Q: What does HSE06-D3(BJ)//r2SCAN+rVV10 with a CCSD(T) cluster correction give for the etch step (*O)2SiF2 + HF(g) + H2O(g) → (*O)SiF3 + *OH + H2O(g) (HF breaking the Si-O back bond, with H2O as the proton's relay) on α-quartz SiO2(0001) with 9.7 F per nm² (1.44 nm² cell) (remark: not checked against measurements; a better way to the gas may need less; a state may be no true minimum)?
A: The desorption energy of the gaseous product is 0.53 eV.

Q: What does r2SCAN+rVV10 give for the etch step *Al + *OH + HBr(g) → *Al-Br + H2O(g) (HBr turning OH into H2O) on AlN(0001) with a mixed 3:1 OH:H$_{2}$O termination covering all outermost Al atoms (1.00 nm² cell) (remark: not checked against measurements; includes a rearrangement after desorption; other bonds change too; the polar slab has an unscreened field; the surface is metastable, as it has a lower form)?
A: The desorption energy of the gaseous product is 0.31 eV.

Task: estimate the rev-vdW-DF2//r2SCAN+rVV10 result for the etch step (*Si)SiCl3 + *Si-Cl → *Si-*Si + SiCl4(g), where the two that stay were already bonded before the step (SiCl4 leaving, with a neighbour's Cl; once the site has reacted with 2 Cl2; Ge in place of one of the site's Si neighbours) on (2×1)-reconstructed Si(100) carrying one Cl on every dimer atom (1.18 nm² cell) (remark: r2SCAN+rVV10 missed its lab check on desorption; a better way to the gas may need less; a ligand bridges two atoms, which the equation doesn't show; includes the strain of a crowded layer; other bonds change too).
Answer: desorption energy of the gaseous product 0.32 eV

Task: estimate the HSE06-D3(BJ)//r2SCAN+rVV10 result for the reaction NH3(g) + C2H5* → NH2* + C2H6(g) (exchange with a surface group; the molecule's H atom bonds to the surface group's C atom, and the rest of the molecule stays on the surface) at a surface Ga atom on otherwise clean GaN(10$\bar{1}$0) surface (a neighbouring N bears H, 1.32 nm² cell) (remark: not checked against measurements; includes a rearrangement after desorption).
Answer: desorption energy of the gaseous product -0.10 eV

Q: What does r2SCAN+rVV10 give for the etch step (*N)2SiF2 + HF(g) + HF(g) → (*N)SiF3 + *NH + HF(g) (HF breaking the Si-N back bond, with a second HF as the proton's relay; once the site has reacted with 1 HF) on amorphous Si$_{3}$N$_{4}$ surface terminated with 4.3 NH$_{2}$ and 4.3 NH per nm² (at the Si that starts bonded to F at 1.59, F at 1.60, N at 1.71 and N at 1.73 Å, whose 1.71 Å bond breaks, 1.16 nm² cell) (remark: not checked against measurements; a better way to the gas may need less; its edge-sharing tetrahedra may be unusually reactive; one patch of a glass that a learned potential made; one site of one small amorphous model; the surface is metastable, as it has a lower form)?
A: The desorption energy of the gaseous product is 0.52 eV.

Task: estimate the RPBE//r2SCAN+rVV10 result for the etch step *Al + *OH + HBr(g) → *Al-Br + H2O(g) (HBr turning OH into H2O) on hydroxylated α-Al$_{2}$O$_{3}$(0001) with 5.1 terminal and 5.1 bridging OH per nm² (1.37 nm² cell) (remark: not checked against measurements; a better way to the gas may need less; other bonds change too).
Answer: desorption energy of the gaseous product 0.30 eV

Q: What does RPBE//r2SCAN+rVV10 give for the etch step *NH2 + *NH → *N + NH3(g) (NH3 forming from NH2 and a neighbouring NH; once the site has reacted with 3 HCl) on clean β-Mo$_{2}$N(001) (1.44 nm² cell) (remark: not checked against measurements; its electronic state is in doubt; r2SCAN+rVV10's magnetism here may be an artefact; the surface is metastable, as it has a lower form)?
A: The desorption energy of the gaseous product is 0.96 eV.

Q: What does RPBE//r2SCAN+rVV10 give for the etch step (*N)(*O)2Si(NH2) + HF(g) + NH3(g) → (*N)(*O)SiF(NH2) + *OH + NH3(g) (HF breaking the Si-O back bond, with NH3 as the proton's relay) on amorphous Si2N2O with 1.7 NH2, 3.4 OH and 3.4 NH per nm² (at the Si that starts bonded to O at 1.63, O at 1.64, N at 1.71 and N at 1.72 Å, whose 1.63 Å bond breaks, 1.18 nm² cell) (remark: not checked against measurements; a better way to the gas may need less; its edge-sharing tetrahedra may be unusually reactive; one patch of a glass that a learned potential made; one site of one small amorphous model; the surface is metastable, as it has a lower form)?
A: The desorption energy of the gaseous product is 0.40 eV.